First-principles data

Task: estimate the r2SCAN+U+rVV10 shifted to the HSE06 gap result for cubic Cs$_2$AgFeCl$_6$.
Answer: refractive index at long wavelengths 2.04, electronic permittivity 4.16, refractive index at 589 nm 2.28, onset of direct absorption at 1 per μm 2.59 eV, computed onset above band gap 0.42 eV and onset of direct absorption at 10 per μm 2.64 eV

Task: estimate the r2SCAN+rVV10 shifted to the HSE06 gap result for monoclinic Cs$_2$CuPuI$_6$ in C2/m, no. 12.
Answer: refractive index at long wavelengths 1.95, electronic permittivity 3.81, refractive index at 589 nm 2.02, birefringence at long wavelengths 0.056, birefringence at 589 nm 0.096 and onset of direct absorption at 1 per μm 2.64 eV

Task: estimate the r2SCAN+rVV10 shifted to the HSE06 gap result for orthorhombic FrLi$_2$Bi in Pmmn, no. 59.
Answer: refractive index at long wavelengths 2.75, electronic permittivity 7.58, refractive index at 589 nm 3.21, birefringence at long wavelengths 0.027, birefringence at 589 nm 0.546 and onset of direct absorption at 1 per μm 1.18 eV

Task: estimate the r2SCAN+U shifted to the HSE06 gap result for triclinic KFe$_2$O$_4$(O$_2$) in P$\bar{1}$, no. 2.
Answer: refractive index at long wavelengths 2.53, electronic permittivity 6.41, refractive index at 589 nm 3.75, birefringence at long wavelengths 0.541, birefringence at 589 nm 1.298 and onset of direct absorption at 1 per μm 1.96 eV

Q: What does r2SCAN shifted to the HSE06 gap give for rhombohedral PbTa$_3$(PO$_4$)$_6$ in R3, no. 146?
A: The refractive index at long wavelengths is 1.79, the electronic permittivity is 3.19, the refractive index at 589 nm is 1.84, the birefringence at long wavelengths is 0.005, the birefringence at 589 nm is 0.004 and the onset of direct absorption at 1 per μm is 3.29 eV.

Task: estimate the r2SCAN+rVV10 shifted to the HSE06 gap result for orthorhombic Li$_2$YCl$_5$ in Cmcm, no. 63.
Answer: refractive index at long wavelengths 1.69, electronic permittivity 2.84, refractive index at 589 nm 1.71, birefringence at long wavelengths 0.043, birefringence at 589 nm 0.046 and Abbe number 41

Q: What does r2SCAN+rVV10 shifted to the HSE06 gap give for tetragonal Mg$_2$AuInSe$_4$ in I$\bar{4}$2m, no. 121?
A: The refractive index at long wavelengths is 2.52, the electronic permittivity is 6.34, the refractive index at 589 nm is 2.78, the birefringence at long wavelengths is 0.076, the birefringence at 589 nm is 0.100 and the onset of direct absorption at 1 per μm is 1.64 eV.

Q: What does r2SCAN+U+rVV10 shifted to the HSE06 gap give for monoclinic RbFeInCl$_6$ in C2, no. 5?
A: The refractive index at long wavelengths is 1.71, the electronic permittivity is 2.94, the refractive index at 589 nm is 1.75, the birefringence at long wavelengths is 0.021, the birefringence at 589 nm is 0.026 and the Abbe number is 33.

Task: estimate the r2SCAN shifted to the HSE06 gap result for orthorhombic ScRhO$_3$ in Cmcm, no. 63.
Answer: refractive index at long wavelengths 2.52, electronic permittivity 6.37, refractive index at 589 nm 2.64, birefringence at long wavelengths 0.102, birefringence at 589 nm 0.110 and Abbe number 17

Q: What does r2SCAN+U shifted to the HSE06 gap give for tetragonal Sr$_2$FeNbO$_6$ in P4/mmm, no. 123?
A: The refractive index at long wavelengths is 2.16, the electronic permittivity is 4.68, the refractive index at 589 nm is 2.25, the birefringence at long wavelengths is 0.004, the birefringence at 589 nm is 0.007 and the Abbe number is 19.

Task: estimate the r2SCAN+U shifted to the HSE06 gap result for orthorhombic Li$_4$Mn(BO$_3$)$_2$ in Pnnm, no. 58.
Answer: refractive index at long wavelengths 1.64, electronic permittivity 2.70, refractive index at 589 nm 1.66, birefringence at long wavelengths 0.065, birefringence at 589 nm 0.068 and Abbe number 58

Task: estimate the r2SCAN shifted to the HSE06 gap result for triclinic RbAu(SO$_4$)$_2$ in P$\bar{1}$, no. 2.
Answer: refractive index at long wavelengths 1.83, electronic permittivity 3.36, refractive index at 589 nm 1.90, birefringence at long wavelengths 0.349, birefringence at 589 nm 0.439 and Abbe number 14

Q: What does r2SCAN+rVV10 shifted to the HSE06 gap give for cubic Fr$_2$LiDyI$_6$ in Fm$\bar{3}$m, no. 225 (remark: 4f levels left out)?
A: The refractive index at long wavelengths is 1.97, the electronic permittivity is 3.89, the refractive index at 589 nm is 2.04, the Abbe number is 20, the onset of direct absorption at 1 per μm is 4.25 eV and the computed onset above band gap is 0.18 eV.

Task: estimate the r2SCAN+rVV10 shifted to the HSE06 gap result for C4H10N4Na2O7 in P-1.
Answer: refractive index at long wavelengths 1.65, electronic permittivity 2.72, refractive index at 589 nm 1.69, birefringence at long wavelengths 0.235, birefringence at 589 nm 0.287 and Abbe number 23

Q: What does r2SCAN+rVV10 shifted to the HSE06 gap give for tetragonal CsAuO in I4/mmm, no. 139?
A: The refractive index at long wavelengths is 2.03, the electronic permittivity is 4.11, the refractive index at 589 nm is 2.11, the birefringence at long wavelengths is 0.166, the birefringence at 589 nm is 0.205 and the onset of direct absorption at 1 per μm is 3.35 eV.

Task: estimate the r2SCAN+rVV10 shifted to the HSE06 gap result for BaP4Te2 in Pnma.
Answer: refractive index at long wavelengths 3.15, electronic permittivity 9.91, refractive index at 589 nm 4.11, birefringence at long wavelengths 0.485, birefringence at 589 nm 1.136 and onset of direct absorption at 1 per μm 1.97 eV